r²SCAN run on WPd4Au (Pmmm) finished: reflectance at a wavelength of 450 nm = 62 %, reflectance at a wavelength of 550 nm = 63 %, reflectance at a wavelength of 633 nm = 64 %, reflectance at a wavelength of 650 nm = 64 %
r²SCAN run on hexagonal BHf2Sn (P6_3/mmc, No. 194) finished: reflectance at a wavelength of 450 nm = 49 %, reflectance at a wavelength of 550 nm = 48 %, reflectance at a wavelength of 633 nm = 50 %, reflectance at a wavelength of 650 nm = 50 %
r²SCAN run on tetragonal Au3Ca2Ge4Rh (P-4m2, No. 115) finished: reflectance at a wavelength of 450 nm = 43 %, reflectance at a wavelength of 550 nm = 49 %, reflectance at a wavelength of 633 nm = 61 %, reflectance at a wavelength of 650 nm = 63 %
r²SCAN run on tetragonal GaIrPdTi (I-4m2, No. 119) finished: reflectance at a wavelength of 450 nm = 55 %, reflectance at a wavelength of 550 nm = 51 %, reflectance at a wavelength of 633 nm = 51 %, reflectance at a wavelength of 650 nm = 51 %
r²SCAN+rVV10 run on monoclinic Ba3Bi3Sn2 (C2/m, No. 12) finished: reflectance at a wavelength of 450 nm = 48 %, reflectance at a wavelength of 550 nm = 47 %, reflectance at a wavelength of 633 nm = 45 %, reflectance at a wavelength of 650 nm = 45 %
r²SCAN run on Ca2CoZnN (P4/mmm) finished: reflectance at a wavelength of 450 nm = 41 %, reflectance at a wavelength of 550 nm = 44 %, reflectance at a wavelength of 633 nm = 48 %, reflectance at a wavelength of 650 nm = 49 %
r²SCAN run on orthorhombic erbium monosilicide (Cmcm, No. 63) finished: reflectance at a wavelength of 450 nm = 45 %, reflectance at a wavelength of 550 nm = 42 %, reflectance at a wavelength of 633 nm = 41 %, reflectance at a wavelength of 650 nm = 40 %
r²SCAN run on orthorhombic Hf3Pt2Si3 (Cmcm, No. 63) finished: reflectance at a wavelength of 450 nm = 47 %, reflectance at a wavelength of 550 nm = 47 %, reflectance at a wavelength of 633 nm = 49 %, reflectance at a wavelength of 650 nm = 49 %